Computed values

Nb2Si3C5 [R3m] / DFT (r2SCAN) / density 4.618 g/cm³ / mean distance to the nearest neighbour 1.947 Å / lattice constant a 3.181 Å / mean distance from the Nb site to its 4 nearest neighbours 2.071 Å
HfTiPdCu [P4mm] / DFT (r2SCAN) / density 10.22 g/cm³ / mean distance to the nearest neighbour 2.693 Å / lattice constant a 3.231 Å / lattice constant c 6.168 Å / mean distance from the Pd site to its 14 nearest neighbours 2.895 Å
BaCuAs [P-6m2] / DFT (r2SCAN) / density 6.102 g/cm³ / mean distance to the nearest neighbour 2.797 Å / lattice constant a 4.313 Å / lattice constant c 4.660 Å / mean distance from the Cu site to its 3 nearest neighbours 2.490 Å
HgZn3TeS3 [Cm] / hybrid DFT (HSE06) / density 5.475 g/cm³ / mean distance to the nearest neighbour 2.408 Å / lattice constant a 15.02 Å / lattice constant b 4.043 Å / lattice constant c 7.004 Å / β of the conventional cell 117.7 °
CsKYInCl6 [R3] / DFT (r2SCAN) / density 2.853 g/cm³ / mean distance to the nearest neighbour 2.823 Å / lattice constant a 8.040 Å / lattice constant c 18.35 Å / mean distance from the Y site to its 6 nearest neighbours 2.643 Å
Au3Ge [Pm-3m] / DFT (r2SCAN) / density 15.44 g/cm³ / mean distance to the nearest neighbour 2.933 Å / lattice constant a 4.148 Å / mean distance from the Au site to its 12 nearest neighbours 2.933 Å
InCu2Bi [Pmmn] / DFT (PBEsol) / density 9.637 g/cm³ / mean distance to the nearest neighbour 2.594 Å / lattice constant a 4.245 Å / lattice constant b 5.025 Å / lattice constant c 7.285 Å / mean distance from the Cu site to its 8 nearest neighbours 2.686 Å
CsClF [I4/mmm] / hybrid DFT (HSE06) / density 3.511 g/cm³ / mean distance to the nearest neighbour 2.478 Å / lattice constant a 4.286 Å / lattice constant c 19.29 Å / mean distance from the Cl site to its 2 nearest neighbours 2.249 Å
NaLi2BiBr6 [R-3] / DFT (r2SCAN) / density 4.114 g/cm³ / mean distance to the nearest neighbour 2.744 Å / lattice constant a 6.981 Å / lattice constant c 20.81 Å / mean distance from the Bi site to its 6 nearest neighbours 2.871 Å
Hf3N4 [Pnma] / DFT (r2SCAN) / density 11.60 g/cm³ / mean distance to the nearest neighbour 2.113 Å / lattice constant a 9.794 Å / lattice constant b 3.235 Å / lattice constant c 10.69 Å / mean distance from the Hf site to its first shell of neighbours 2.251 Å [expt.: Hf3N4 (cubic (c-Hf3N4), I-43d): density = 13.06 g/cm³]
ordered SiSe0.5S1.5 [C2] / DFT (r2SCAN) / density 2.743 g/cm³ / mean distance to the nearest neighbour 2.162 Å / lattice constant a 10.36 Å / lattice constant b 5.587 Å / lattice constant c 5.697 Å / β of the conventional cell 121.8 °
Nb2WC2 [R3m] / DFT (r2SCAN) / density 10.51 g/cm³ / mean distance to the nearest neighbour 2.163 Å / lattice constant a 3.114 Å / lattice constant c 22.22 Å / mean distance from the Nb site to its first shell of neighbours 2.223 Å